Simulation summary

- cubic Cr (chromium) (No. 223), vanadium on a lattice site (14-fold site), 1 out of 32: r2SCAN-L N(E) within ~0.4 eV of EF 0.795 states/eV per atom
- hexagonal Ga₄Ag₆Ca (No. 187): HSE06 N(E) within ~0.4 eV of EF 0.315 states/eV per atom
- CsLiHgF6 (P312), neutral H interstitial, 27-atom cell: HSE06 (remark: doubtful: the cells may differ in a second way, such as a distortion that only some of them made, so their differences needn't come from the stated change) N(E) within ~0.4 eV of EF 0.282 states/eV per atom
- cubic PdV₂ (No. 227): AM05 (remark: doubtful: the average over energy may be far from the value at the Fermi level itself, and can even change the other way) N(E) within ~0.4 eV of EF 0.978 states/eV per atom
- tetragonal ordered TaVSi₂As₁.₅P₀.₅ (No. 107): r²SCAN N(E) within ~0.4 eV of EF 0.243 states/eV per atom, ΔH_mix relative to TaVSi₂As₂ (P4mm) and TaVSi₂P₂ (P4mm) 16.45 meV atom⁻¹
- CdI2-type zirconium ditelluride: HISS+SOC (remark: doubtful) N(E) within ~0.4 eV of EF 0.144 states/eV per atom
- tetragonal PtCo₃La₂As₄ (No. 115): r²SCAN N(E) within ~0.4 eV of EF 0.460 states/eV per atom, spin polarization near the Fermi level -7.27 %, maximum local spin moment 1.474 Bohr magnetons
- Y2PdAu3Ga4 (P-4m2), neutral Pd interstitial, 30-atom cell: HSE06 N(E) within ~0.4 eV of EF 0.367 states/eV per atom
- monoclinic Al₇Co₂Fe₂ (No. 12), point defect Pt_Fe, 1 out of 6: HSEsol (remark: doubtful: the run may have ended in a false, metastable or unconverged electronic or spin state) N(E) within ~0.4 eV of EF 0.181 states/eV per atom, spin polarization near the Fermi level 8.65 %, net spin magnetisation per cell 13.01 Bohr magnetons, maximum local spin moment 2.374 Bohr magnetons
- Ca2Zn3In (Cm), Hg substituting for In, 1 in 4: HISS N(E) within ~0.4 eV of EF 0.384 states/eV per atom
- rhombohedral Ti₃LiO₆ (No. 146), neutral point defect Ti_Li, 40-site supercell: r²SCAN N(E) within ~0.4 eV of EF 0.413 states/eV per atom, spin polarization near the Fermi level 8.29 %, net spin magnetisation per cell 1.125 Bohr magnetons, maximum local spin moment 0.375 Bohr magnetons
- orthorhombic SnIn₈Ca₂ (No. 65), point defect Sc_Ca, 1 out of 6: HSE06 N(E) within ~0.4 eV of EF 0.438 states/eV per atom
- trigonal Sn₂CoTa₆ (No. 157): LDA N(E) within ~0.4 eV of EF 0.657 states/eV per atom
- Y5Rh2Au (Fmmm), Pd substituting for Au, 1 in 4: HISS N(E) within ~0.4 eV of EF 0.641 states/eV per atom
- orthorhombic Co₅B₂Si (No. 69): LDA N(E) within ~0.4 eV of EF 1.103 states/eV per atom, spin polarization near the Fermi level -16.90 %, maximum local spin moment 0.381 Bohr magnetons
- trigonal Si₁₁C (No. 156), point defect As_Si (site 4 of 11), with 9.09% arsenic: r2SCAN+rVV10 N(E) within ~0.4 eV of EF 0.264 states/eV per atom
- Cu2C3S3 (P-1), Ru substituting for Cu (site 2 of 3), 25% Ru: LDA N(E) within ~0.4 eV of EF 0.307 states/eV per atom
- monoclinic Mo₂WNbSe₈ (No. 8), neutral point defect Se_Mo (site 2 of 2), 24-site supercell: HSE12s N(E) within ~0.4 eV of EF 0.318 states/eV per atom
- triclinic Al₁₁Re₄ (No. 2), neutral point defect Re_Al (site 5 of 6), 30-site supercell: TM N(E) within ~0.4 eV of EF 0.287 states/eV per atom
- hexagonal Cu₃La₂Si (No. 194): r²SCAN N(E) within ~0.4 eV of EF 0.405 states/eV per atom
- orthorhombic Au₂RhBa₅ (No. 55), neutral point defect V_Ba (next to 2 Rh), 32-site supercell: PBEsol N(E) within ~0.4 eV of EF 0.657 states/eV per atom
- ScTiIrNi (F-43m), neutral Ti-on-Ir antisite, 32-atom cell: PBEsol N(E) within ~0.4 eV of EF 0.936 states/eV per atom, spin polarization near the Fermi level 0.07 %, net spin magnetisation per cell 2.544 Bohr magnetons, maximum local spin moment 1.022 Bohr magnetons
- TaMo2Si6 (C222), neutral Mo vacancy, 36-atom cell: PBEsol N(E) within ~0.4 eV of EF 0.311 states/eV per atom
- monoclinic W₃TaS₂Se₆ (No. 6): OFR2 N(E) within ~0.4 eV of EF 0.263 states/eV per atom
- orthorhombic VTaB₃ (No. 63), neutral point defect B_V, 50-site supercell: r²SCAN N(E) within ~0.4 eV of EF 0.297 states/eV per atom
- hexagonal Al₃PdZr₂ (No. 194): PBEsol N(E) within ~0.4 eV of EF 0.841 states/eV per atom
- tetragonal CoFeLaB₂ (No. 119), neutral point defect La_Fe, 25-site supercell: r²SCAN (remark: doubtful: the average over energy may be far from the value at the Fermi level itself, and can even change the other way) N(E) within ~0.4 eV of EF 0.510 states/eV per atom
- Co3Zn2Ge2 (R-3m): HSE06 N(E) within ~0.4 eV of EF 0.390 states/eV per atom
- trigonal ordered PtS₀.₈Se₁.₂ (No. 156), point defect Nb_Pt (site 4 of 5), with 20% niobium: rVV10 N(E) within ~0.4 eV of EF 0.295 states/eV per atom
- tetragonal ZnSc₂La (No. 123): HSEsol N(E) within ~0.4 eV of EF 0.858 states/eV per atom
- hexagonal Pt₃SrSi₂ (No. 191), point defect Sb_Si, with 8.33% antimony: HSE06 N(E) within ~0.4 eV of EF 0.397 states/eV per atom
- NiAg3In6 (P3m1), neutral In vacancy (next to 5 Ag and 6 In), 30-atom cell: WC N(E) within ~0.4 eV of EF 0.346 states/eV per atom